crystal	method	remark	thermochemical threshold energy at 0 K [eV]
gas-phase dissociative electron attachment e⁻ + BH3(NMe3) → BH2(NMe3) + H⁻	B2GP-PLYP-D3(BJ)//ωB97X-D3(BJ)	not checked against measurements	3.76
loss of I⁻ from SiBr2I2 on gas-phase electron attachment to leave neutral SiBr2I	ωB97M-V//ωB97X-D3(BJ)	not checked against measurements	-0.04